Computed values

1. Ba2YPd4Sn3 [P-4m2]: DFT-r2SCAN EFG Vzz (Ba) 3.87 ×10²¹ V/m², electric field gradient asymmetry η at the barium nucleus 0.65, absolute value of eQV_zz/h at the barium nucleus 22.1 MHz, position of the highest-frequency peak in the barium NQR spectrum 11.8 MHz, EFG Vzz (Y) 10.3 ×10²¹ V/m², electric field gradient asymmetry η at the yttrium nucleus 0.00